wurtzite AlN with Ca on 8.33% of the cation sites and Hf on 8.33% of the cation sites (stress-free, one quasi-random Al40Ca4Hf4N48 cell, uniform polarization reversal through the layered hexagonal structure) was studied in r2SCAN meta-GGA (remark: not checked against measurements), where its polarization switching barrier equals 201.1 meV per formula unit, its E_reversed − E_initial (dopants fixed in place) equals 15.9 meV per formula unit and its P_s = ΔP/2 along the c axis equals 122.3 μC/cm². Within PBEsol on HSE06 geometries, Ni on Si's site in diamond cubic Si (space group Fd-3m) (charge -1, spin 1/2, about Cs symmetry, nucleus: Si with 1 Ni at 2.23 Å and 3 Si at 2.31 to 2.40 Å, 2.23 Å from the atom with the most spin) (remark: not the lowest state that a search found; the ground state is unsure; the isotropic part lacks core polarization) is found to have a ²⁹Si a_iso of 10.1 MHz and a silicon-29 dipolar hyperfine coupling constant (A∥ − A_iso)/2 of 0.67 MHz. the reaction SiF* → F* + Si* on Si-terminated C49-TiSi2(021) (axes a < c < b) was studied in r²SCAN+rVV10//rev-vdW-DF2 (remark: the same calculation in rev-vdW-DF2 missed its lab check; the surface itself rearranges), where its reaction barrier measured from the adsorbed reactant equals 1.33 eV. Within ωB97X-D3(BJ), the transition state of the gas-phase ligand exchange Ni(CH2CHCH2)2 + AlCl3 → Ni(CH2CHCH2)Cl + Al(CH2CHCH2)Cl2 (singlet path, step 1 of 2) is found to have an absolute frequency of the imaginary mode of 82 1/cm, a length of the additional Ni-Al bond between the two reactants of 2.49 Å, a Ni-Al Mayer bond order (extra bond between the reactants) of 0.23 and a sum of Hirshfeld charges on the atoms of the first reactant of 0.23 e. Within r²SCAN on HSE06 geometries, a vacancy–vacancy defect pair (V_{O}–V_{O}) in hafnium silicate (HfSiO4) (space group I41/amd) (charge -1, spin 1/2, about C1 symmetry, nucleus: O with 1 Si at 1.60 Å and 2 Hf at 2.05 to 2.58 Å, 2.58 Å from the atom with the most spin) (remark: this charge is never the stable one) is found to have a ¹⁷O quadrupole coupling constant of -2.93 MHz and a N↑ − N↓ in the atom's Voronoi cell of 0.012 electrons. anion dissociation (TiF(OH)⁻ → Ti(OH) + F⁻, gas phase) was studied in ωB97M-V//ωB97X-D3(BJ) (remark: not checked against measurements; a ground state's spin is unsure), where its ΔE of dissociation at 0 K equals 4.00 eV. Within r²SCAN with semicore states, a Zn atom (bonded to 4 O at 1.92 to 2.06 Å) in a-InGaZnO4 model prepared by cooling at 270 K/ps (defect-free, melt-quenched sample 1) (remark: such values missed their lab check; a learned potential made the glass) is found to have a ⁶⁷Zn quadrupolar coupling constant C_Q of 18.0 MHz. Within B2GP-PLYP-D3(BJ)//ωB97X-D3(BJ), the gas-phase dissociative electron attachment e⁻ + NiCp(OH) → Ni(OH) + Cp⁻ (remark: not checked against measurements; spin-contaminated; an electronic state is unsure) is found to have a 0 K thermochemical threshold energy of 1.99 eV. the gas-phase reaction e + RuF(CO)4 → CO⁺ + RuF(CO)3 + 2e was studied in B2GP-PLYP-D3(BJ)//ωB97X-D3(BJ) (remark: not checked against measurements), where its 0 K thermochemical threshold energy equals 15.11 eV. CH3C(C)CH3* → CH3C(C)CH2* + H* on Ru(10-11) was studied in harmonic transition-state theory on optB88-vdW//rev-vdW-DF2 (remark: the same calculation in rev-vdW-DF2 missed its lab check on barriers), where its decadic logarithm of the forward rate coefficient in s⁻¹ at 200 °C equals 9.4, its decadic logarithm of the forward rate coefficient in s⁻¹ at 300 °C equals 9.9, its decadic logarithm of the forward rate coefficient in s⁻¹ at 400 °C equals 10.3 and its log10(k_rev/s⁻¹) at 300 °C, per site at unit coverages equals 6.5. Within r2SCAN meta-GGA, an O atom (bonded to 3 In and 1 Zn; 3.78 Å from the defect) at interstitial H (charge +1; as a hydroxyl; nearest metals Zn at 2.5 Å, In at 2.6 Å, In at 2.9 Å, In at 3.1 Å and Ga at 3.2 Å) in In-Ga-Zn oxide (amorphous, 4:2:3 metal atomic ratio) (remark: such values missed their lab check; a learned potential made the glass) is found to have a ¹⁷O quadrupole coupling constant (C_Q) of 2.55 MHz and an EFG asymmetry parameter η of 0.46. the intermediate in the aqueous oxidation of the Si-Si bond of SiH(SiH3)F-SiH3 (a cluster model of silicon) by peracetic acid (3 further explicit waters, etchant at 1 mol/L, multistep oxidation; at this point: adduct) was studied in ωB97M-V/SMD//B3LYP-D4, where its Wiberg bond order (WBO) of the silicon–silicon bond to the leaving group equals 0.95, its IAO atomic charge at the Si centre equals 0.76 e, its IAO atomic charge on the departing Si atom equals 0.34 e and its Wiberg bond order of the new Si–O bond equals 0.36. A Si interstitial (Si_{i}) in alpha-germanium (charge q = 0, n_def = 1×10²⁰ cm⁻³) was studied in PBEsol (partly with r²SCAN force constants) + T-matrix and Boltzmann transport (remark: the same calculation in r2SCAN missed its lab check; from a small supercell, whose images affect the defect strongly; the host's gap nearly or wholly closes in this functional), where its mean phonon relaxation rate due to defect scattering at 0.5 THz equals 0.11 ns⁻¹, its mean phonon relaxation rate due to defect scattering at 1 THz equals 2.5 ns⁻¹, its mean phonon relaxation rate due to defect scattering at 1.5 THz equals 67 ns⁻¹, its mean phonon relaxation rate due to defect scattering at 2 THz equals 97 ns⁻¹, its mean phonon relaxation rate due to defect scattering at 3 THz equals 84 ns⁻¹ and its mean phonon relaxation rate due to defect scattering at 4 THz equals 100 ns⁻¹. a polar o-phase (Pca21) ZrO2 (011) film with 8 layers of metal ions and vacuum on both sides (polar axis along c, under -1.5% biaxial strain, 1 OH⁻ adsorbed on the positive surface and 1 H⁺ on the negative surface per 37 Å² cell) was studied in one-shot HSE06 on r²SCAN+rVV10 orbitals and geometries (remark: not checked against measurements; rough, as the bare film leaves this phase), where its reaction energy ΔE per +/− charge pair deposited on the surfaces of the adsorbate-free slab, with H2O as reactant (negative if downhill) equals -0.482 eV. gaseous GaH3(py) (name: trihydrido(pyridine)gallium) was studied in ωB97M-V without VV10//ωB97X-D3(BJ) (remark: not checked against measurements), where its static electronic polarizability (α_xx + α_yy + α_zz)/3 equals 14.7 Å³. the product complex of the gas-phase abstraction Ni(tmeda)Cl2 + H → Ni(tmeda)Cl + HCl (doublet; tmeda: tetramethylethylenediamine) was studied in PW6B95-D3(BJ)//ωB97X-D3(BJ) (remark: not checked against measurements), where its relative enthalpy ΔH at 298 K (isolated reactants taken as zero) equals -127.4 kJ mol⁻¹.